Compound  Case  Theory  Remark  Quadrupole coupling C_Q of ¹⁷O [MHz]
amorphous InGaZnO4  O atom (bonded to 2 In and 1 Ga; 2.82 Å from the defect) at interstitial H (charge -1; as H on metal; nearest metals Ga at 1.9 Å, In at 1.9 Å, Ga at 3.2 Å, Ga at 3.2 Å and Ga at 3.4 Å)  LAK on r2SCAN geometries  such values missed their lab check; a learned potential made the glass; usually not the lowest form at this charge; includes a lasting rearrangement of the glass  4.58